{"formula": "hexagonal close-packed Zr", "case": "+4.5% shear, axes [11-20] and [0001]", "experimental value": "unstrained Zr (hcp, P63/mmc): electron–phonon coupling constant = 0.41", "xc": "r²SCAN", "e-ph coupling constant": 0.604, "electronic mean free path ℓ at 300 K [nm]": 3.387}